First-principles data

When LaF3 (space group Pnma) is calculated with DFT-r2SCAN, the theoretical minimum direct energy gap is 7.24 eV. Experimentally, LaF3 (P-3c1) has a band gap of 9.7 eV.
We ran r2SCAN+rVV10 on Hg$_2$GeTe$_4$ (space group I-4, tetragonal) and found that its ΔH$_f$ is -0.13 eV per atom.
We ran r2SCAN+D4 on La$_4$SbO$_4$I (space group P-1, triclinic) and found that its ΔH$_f$ is -3.17 eV per atom.
When orthorhombic Ba$_2$SiO$_4$ (space group Pnma, orthorhombic) is calculated with DFT-r2SCAN, the density ρ is 5.44 g/cm3 and the cohesive energy is 6.14 eV per atom. When Ba2SiO4 (Pnma) is measured, the density is 5.4 g/cm³.
When Zn2HfO4 (space group Pbcn) is calculated with DFT-r2SCAN, the density ρ is 7.38 g/cm3, the decomposition energy ΔE$_d$ (compound minus competing phases) is 120 meV per atom and the cohesive energy is 5.40 eV per atom.
When Mg$_2$VO$_3$ (space group Pmma, orthorhombic) (transition: Néel) is calculated with HSE06 fit to orders, the MFA antiferromagnetic ordering temperature T_N by total-energy mapping with the HSE06 hybrid functional is 1439 K and the Curie-Weiss temperature from HSE06 energy mapping is -1473 K.
When InW$_2$N$_5$ (space group P3, trigonal) is calculated with DFT-r2SCAN, the volume is 18.7 A^3/atom.
When Mn2Ru2Al (space group I4/mmm) is calculated with DFT-r2SCAN, the magnetization M is 0.00 μB/atom.
When FeHfNS$_2$ (space group P3m1, trigonal) is calculated with r2SCAN+rVV10, the density ρ is 6.41 g/cm3, the decomposition energy ΔE$_d$ (compound minus competing phases) is 66 meV per atom, the cohesive energy is 5.75 eV per atom and the DOS at the Fermi level is 0.14 per eV per atom.
When K$_2$Na$_2$VMo$_3$O$_{12}$ (space group Fmmm, orthorhombic) is calculated with DFT-r2SCAN, the shear modulus G is 122 GPa and the Young's modulus is 305 GPa.
When SrCoO$_2$F (space group P-1, triclinic) is calculated with r2SCAN+U, the volume is 12.9 A^3/atom.
We ran DFT-r2SCAN on B2 TiRe (110) and found that its E$_{vac}$ − E$_F$ is 4.73 eV.
We ran DFT-r2SCAN on W$_2$SiO$_6$ (space group Cm, monoclinic) and found that its volume is 12.3 A^3/atom.
We ran DFT-HSE06 on AlN (space group P63/mmc) and found that its theoretical bandgap is 6.30 eV. When AlN (hexagonal) is measured, the band gap is 6.2 eV (300 K, direct).
We ran r2SCAN+rVV10 on Pt2SiS4 (space group R-3m) and found that its magnetization M is 0.00 μB/atom.
We ran r2SCAN+U on DyNiPtO4 (space group P-1) and found that its volume is 11.3 A^3/atom.
We ran diffusion Monte Carlo on cohesion (with LDA's fixed nodes, against r2SCAN) on Rb$_6$Ba$_{14}$P$_6$SI$_{14}$ (space group P-3, trigonal) and found that its change in cohesive energy on going from DFT to diffusion QMC is -0.04 eV per atom.
When Ti$_2$SeS$_2$ (space group Fddd, orthorhombic) is calculated with r2SCAN+rVV10 (remark: the magnetic order is undecided), the magnetization M is 0.00 μB/atom.
When Cs4NaPbNS3 (space group P-1) is calculated with DFT-r2SCAN, the volume is 36.0 A^3/atom.
When Ba$_3$Zn$_3$N$_4$ (space group P-62m, hexagonal) is calculated with DFT-r2SCAN, the theoretical minimum direct energy gap is 0.89 eV.
We ran r2SCAN+rVV10 on TiSbTe$_4$ (space group C2/m, monoclinic) and found that its density ρ is 6.17 g/cm3, its decomposition energy ΔE$_d$ (compound minus competing phases) is 30 meV per atom, its cohesive energy is 3.39 eV per atom and its DOS at the Fermi level is 0.36 per eV per atom.
We ran the RPA on the volume (on r2SCAN's orbitals) on Cs2SrCdI6 (space group I4/m) and found that its RPA equilibrium volume is 44.60 A^3/atom.
When Co$_3$Ni$_3$Cu (space group Pmma, orthorhombic) is calculated with DFT-r2SCAN (remark: the magnetic order is undecided), the magnetization M is 1.11 μB/atom.
When Ni$_2$Pd$_6$B (space group Pmmm, orthorhombic) is calculated with DFT-r2SCAN, the shear modulus G is 51 GPa and the Young's modulus is 140 GPa.
When NbPd$_3$Te$_3$ (space group C2/m, monoclinic) is calculated with r2SCAN+rVV10, the volume is 21.4 A^3/atom.
We ran r2SCAN+U on Ni$_3$Sb$_2$O$_8$ (space group Cm, monoclinic) and found that its density ρ is 5.56 g/cm3 and its decomposition energy ΔE$_d$ (compound minus competing phases) is 410 meV per atom.
When LaScHfO5 (space group P212121) is calculated with DFT-r2SCAN, the volume is 13.1 A^3/atom.
We ran r2SCAN+rVV10 on AuSbF$_2$ (space group P1, triclinic) and found that its volume is 17.7 A^3/atom.
We ran DFT-r2SCAN on TaNbC$_2$ (space group P6$_3$/mmc, hexagonal) and found that its ΔH$_f$ is -0.62 eV per atom.
We ran r2SCAN+rVV10 on Mg$_2$Ti$_2$Se$_5$ (space group C2/m, monoclinic) and found that its ΔH$_f$ is -1.36 eV per atom.
When Mn$_4$Fe$_3$Sb$_3$ (space group P-3m1, trigonal) is calculated with r2SCAN+rVV10, the ΔH$_f$ is -0.08 eV per atom.
When Ti$_7$Co$_6$Cu$_2$Sb$_8$ (space group Imm2, orthorhombic) is calculated with DFT-HSE06, the theoretical energy gap including spin-orbit interaction is 1.03 eV.